With PBEsol on HSE06 geometries, we obtain for Be on Al's site next to S on N's site in wurtzite AlN (P63mc) (charge +1, spin 1/2, about Cs symmetry, nucleus: Al with 4 N at 1.87 to 1.90 Å, 1.9 Å from the atom with the most spin, mean of 2 alike) a quadrupole coupling eQVzz/h of ²⁷Al of 4.52 MHz and a net spin on the atom (in its Voronoi cell) of 0.001 electrons.
With PBEsol on HSE06 geometries, we obtain for a sodium atom occupying an aluminum lattice site (NaAl) in alpha-aluminum oxide (R-3c) (charge -1, spin 1/2, about C1 symmetry, nucleus: Al with 6 O at 1.84 to 2.01 Å, 1.87 Å from the atom with the most spin) a quadrupole coupling eQVzz/h of ²⁷Al of -2.15 MHz and a net spin on the atom (in its Voronoi cell) of -0.003 electrons.